First-principles data

## Nb6RhGa (space group Pm-3)
BLYP results
average DOS within approximately ±0.2 eV of the Fermi level: 1.222 states/eV per atom

## Pt$_{2}$Ag$_{2}$Zn (space group I4/mmm, tetragonal)
DFT-r2SCAN results
average DOS within approximately ±0.2 eV of the Fermi level: 0.282 states/eV per atom

## Nb$_{4}$AlSnC$_{2}$ (space group P-6m2, hexagonal)
r2SCAN+SOC results
average DOS within approximately ±0.2 eV of the Fermi level: 0.428 states/eV per atom

## Ca$_{2}$La$_{4}$Sn$_{2}$ON (space group I4/mmm, tetragonal)
TPSS results
average DOS within approximately ±0.2 eV of the Fermi level: 0.668 states/eV per atom

## LaCoNiAs2 (space group I-4m2), -3% uniaxial strain along [001]
DFT-r2SCAN results
remark: doubtful: it relaxed to a cell whose proportions differ from the given one's by over 8%
average DOS within approximately ±0.2 eV of the Fermi level: 0.454 states/eV per atom
spin polarization near the Fermi level: -4.33 %
maximum local spin moment: 1.437 Bohr magnetons
E$_{strained}$ − E$_{unstrained}$: 2.900 meV per atom
uniaxial stress (tension positive): -1.804 GPa

## BaLaIn$_{2}$ (space group P4/mmm, tetragonal)
AM05 results
average DOS within approximately ±0.2 eV of the Fermi level: 0.725 states/eV per atom
mean magnitude of the group velocity on the Fermi surface: 3.998 10⁵ m/s

## HgSnSe (space group Cmme, orthorhombic), (001) biaxial strain, ε$_{∥}$ = +2%, ε$_{⊥}$ = 0
HISS+SOC results
average DOS within approximately ±0.2 eV of the Fermi level: 0.084 states/eV per atom

## SrCa2Al (space group P4mm)
DFT-r2SCAN results
average DOS within approximately ±0.2 eV of the Fermi level: 0.748 states/eV per atom
mean magnitude of the group velocity on the Fermi surface: 4.116 10⁵ m/s
directionally averaged bare plasma frequency: 3.643 eV
intraband plasma frequency ω$_{p}$ (E ∥ ab): 3.523 eV
free-carrier plasma energy in the c direction: 3.870 eV
orientation-averaged ρλ product: 18.75 10⁻¹⁶ Ω m²

## BaLaTi2O5 (space group P4/mmm)
vdW-DF2 results
average DOS within approximately ±0.2 eV of the Fermi level: 0.394 states/eV per atom

## Gd$_{2}$AsO$_{2}$ (space group I4/mmm, tetragonal)
DFT-PBEsol results
average DOS within approximately ±0.2 eV of the Fermi level: 0.173 states/eV per atom
spin polarization near the Fermi level: -2.81 %
modulus of rigidity (Hill average): 32.48 GPa
Young's modulus (Voigt–Reuss–Hill average): 85.46 GPa
elastic stiffness c11: 148.4 GPa
elastic stiffness c12: 64.96 GPa

## Fe$_{6}$GaGe (space group P4/mmm, tetragonal)
DFT-HSE06 results
remark: doubtful: it relaxed to a cell whose proportions differ from the given one's by over 8%
average DOS within approximately ±0.2 eV of the Fermi level: 0.459 states/eV per atom
spin polarization near the Fermi level: -50.01 %
maximum local spin moment: 3.162 Bohr magnetons

## Ti$_{2}$AlN (space group R-3m, rhombohedral)
DFT-r2SCAN results
average DOS within approximately ±0.2 eV of the Fermi level: 0.436 states/eV per atom
mean magnitude of the group velocity on the Fermi surface: 3.491 10⁵ m/s
directionally averaged bare plasma frequency: 3.762 eV
intraband plasma frequency ω$_{p}$ (E ∥ ab): 3.770 eV
free-carrier plasma energy in the c direction: 3.744 eV
orientation-averaged ρλ product: 14.92 10⁻¹⁶ Ω m²

## Ni2In (space group Fd-3m), on the lattice of Cu2In
MS-PBEl results
average DOS within approximately ±0.2 eV of the Fermi level: 1.163 states/eV per atom
spin polarization near the Fermi level: -41.12 %
maximum local spin moment: 0.289 Bohr magnetons

## HfTiNS (space group R3m, rhombohedral)
DFT-PBEsol results
average DOS within approximately ±0.2 eV of the Fermi level: 0.611 states/eV per atom
mean magnitude of the group velocity on the Fermi surface: 4.146 10⁵ m/s
modulus of rigidity (Hill average): 124.3 GPa
Young's modulus (Voigt–Reuss–Hill average): 308.3 GPa
elastic stiffness c11: 339.0 GPa
elastic stiffness c12: 98.37 GPa

## CuAl$_{3}$ (space group P2/c, monoclinic)
LAK results
average DOS within approximately ±0.2 eV of the Fermi level: 0.328 states/eV per atom

## ScAlGa (space group Cmcm, orthorhombic), lattice parameters set to ScAlSi values
DFT-HSE06 results
average DOS within approximately ±0.2 eV of the Fermi level: 0.406 states/eV per atom